First-principles data

NaBr (Fm-3m), on the lattice of NaCl / DFT-PBEsol / hole mass (harmonic mean over directions) 0.802 m_e